{"formula": "langbeinite-type Zr2Ba2Si3O12", "xc": "r2SCAN meta-GGA", "hydrostatic bulk modulus [GPa]": 73.6}
{"formula": "YbTm2S4", "sg": "Pnma", "xc": "r2SCAN meta-GGA", "hydrostatic bulk modulus [GPa]": 73.5}
{"formula": "Sn2Ti2ZnO7", "sg": "C2/c", "xc": "r2SCAN+rVV10", "hydrostatic bulk modulus [GPa]": 30.2}
{"formula": "barium metatantalate (BaTa2O6)", "sg": "Pmma", "xc": "r2SCAN meta-GGA", "hydrostatic bulk modulus [GPa]": 146}
{"formula": "PtCoZr4", "sg": "P4/mcc", "xc": "r2SCAN meta-GGA", "hydrostatic bulk modulus [GPa]": 116}
{"formula": "NbAsO4", "sg": "Pna21", "xc": "r2SCAN meta-GGA", "hydrostatic bulk modulus [GPa]": 64.6}
{"formula": "Ga2SnO4", "sg": "Ama2", "xc": "r2SCAN meta-GGA", "hydrostatic bulk modulus [GPa]": 59.5}
{"formula": "MnV8", "sg": "I4/mmm", "xc": "r2SCAN meta-GGA", "hydrostatic bulk modulus [GPa]": 138}
{"formula": "Ni2V3N", "sg": "P4132", "xc": "r2SCAN meta-GGA", "hydrostatic bulk modulus [GPa]": 241}
{"formula": "elpasolite ScNaK2F6", "sg": "Fm-3m", "xc": "r2SCAN meta-GGA", "hydrostatic bulk modulus [GPa]": 47.6}
{"formula": "Ti2CaSrO6", "sg": "Pmc21", "xc": "r2SCAN meta-GGA", "hydrostatic bulk modulus [GPa]": 157}
{"formula": "IrNiMg", "sg": "Imma", "xc": "r2SCAN meta-GGA", "hydrostatic bulk modulus [GPa]": 173}
{"formula": "Ca8InN4", "sg": "I4/m", "xc": "r2SCAN meta-GGA", "hydrostatic bulk modulus [GPa]": 50.8}
{"formula": "HgAg2SiSeS3", "sg": "Cm", "xc": "r2SCAN meta-GGA", "hydrostatic bulk modulus [GPa]": 52.7}
{"formula": "Mg4YBa3", "sg": "P4/mmm", "xc": "r2SCAN meta-GGA", "hydrostatic bulk modulus [GPa]": 20.9}
{"formula": "BiSr3As", "sg": "Pmmn", "xc": "r2SCAN+rVV10", "hydrostatic bulk modulus [GPa]": 34.3}
{"formula": "Zn3CuSe4", "sg": "P-43m", "xc": "r2SCAN meta-GGA", "hydrostatic bulk modulus [GPa]": 65.7}
{"formula": "cubic Laves phase Rh2Yb", "xc": "r2SCAN meta-GGA", "hydrostatic bulk modulus [GPa]": 157}
{"formula": "La10Ga3Ge3", "sg": "P-62m", "xc": "r2SCAN meta-GGA", "hydrostatic bulk modulus [GPa]": 45.4}
{"formula": "barium hexafluorohafnate (BaHfF6)", "sg": "Cmme", "xc": "r2SCAN meta-GGA", "hydrostatic bulk modulus [GPa]": 63.5}
{"formula": "MgInBr3", "sg": "Pnma", "xc": "r2SCAN+rVV10", "hydrostatic bulk modulus [GPa]": 20.8}
{"formula": "Cr3Mo2B4", "sg": "P21/c", "xc": "r2SCAN meta-GGA", "hydrostatic bulk modulus [GPa]": 288}
{"formula": "La3Cu2Zn2Si4", "sg": "Immm", "xc": "r2SCAN meta-GGA", "hydrostatic bulk modulus [GPa]": 90.2}
{"formula": "Pt3IrBa2Ge4", "sg": "P-4m2", "xc": "r2SCAN meta-GGA", "hydrostatic bulk modulus [GPa]": 82.5}